Calculations on monoclinic PdCl3 (C2/c, No. 15) with r2SCAN yield an electronic permittivity by r2SCAN of 13.22.
Calculations on orthorhombic Be2B2O5 (Pna21, No. 33) with r2SCAN yield an electronic permittivity by r2SCAN of 2.90.
With r2SCAN, we obtain for rhombohedral USrBa2O6 (R-3, No. 148) an electronic permittivity by r2SCAN of 3.90.
With r2SCAN, we obtain for rhombohedral BeLiPO4 (R3, No. 146) an electronic permittivity by r2SCAN of 2.52.
Calculations on tetragonal InAgS2 with r2SCAN yield an electronic permittivity by r2SCAN of 6.67.
With r2SCAN, we obtain for TlCl3 (C2/m) an electronic permittivity by r2SCAN of 3.74.
Calculations on cubic K2GeBr6 (Fm-3m, No. 225) with r2SCAN yield an electronic permittivity by r2SCAN of 3.63.
Calculations on ilmenite AgSbO3 (R-3) with r2SCAN yield an electronic permittivity by r2SCAN of 4.42.
With r2SCAN, we obtain for SrPa2O6 (Immm) an electronic permittivity by r2SCAN of 5.22.
With r2SCAN, we obtain for orthorhombic Cu3PSeS3 (Pmn21, No. 31) an electronic permittivity by r2SCAN of 9.46.
With r2SCAN, we obtain for tetragonal Au2IBr (P-421m, No. 113) an electronic permittivity by r2SCAN of 6.22.
Calculations on SrScAlO4 (Pnma) with r2SCAN yield an electronic permittivity by r2SCAN of 3.21.
Calculations on rhombohedral Yb2MgB2O6 (R-3m, No. 166) with r2SCAN yield an electronic permittivity by r2SCAN of 4.35.
With r2SCAN, we obtain for K2NiF4-type Cs2CdCl4 (I4/mmm) an electronic permittivity by r2SCAN of 2.78.
With r2SCAN, we obtain for Rb2NaGaAs2 (Pccm) an electronic permittivity by r2SCAN of 6.51.
Calculations on BaSrAl8Te14 (Pm) with r2SCAN yield an electronic permittivity by r2SCAN of 6.72.